Calculated properties

Within PBE+D3(BJ), a nanosheet of WMo$_2$S$_6$ [Cm, monoclinic] (1 layer) is found to have a valence band maximum below the vacuum level of 5.84 eV. CoCuAl(110) surface [F$\bar{4}$3m, cubic] (7.7 Å film) was studied in WC, where its net spin moment equals 0.47 μB per atom. Within GGA-PBEsol, zinc-blende SnGe(110) surface (10.8 Å film, hydrogen-capped) is found to have a computed minimum direct energy gap of 0.515 eV. La$_2$ScAlO$_6$ [R$\bar{3}$, rhombohedral] was studied in DFT-LDA (remark: doubtful), where its average electron effective mass equals 2.36 m_0.